Task: estimate the PBEsol on HSE06 geometries result for the S_O–Si_Hf pair in monoclinic HfO₂ (space group P2₁/c, #14) (charge +1, spin 1/2, on the O site with 4 Hf at a mean 2.20 Å, about C1 symmetry, nucleus: Hf with 6 O at 1.99 to 2.22 Å and 1 S at 2.57 Å, 2.57 Å from the atom with the most spin) (remark: this charge is never the stable one; the isotropic part lacks core polarization).
Answer: ¹⁷⁷Hf isotropic hyperfine parameter a_iso 6.03 MHz and dipolar ¹⁷⁷Hf hyperfine coupling constant T (A∥ = a_iso + 2T) 4.69 MHz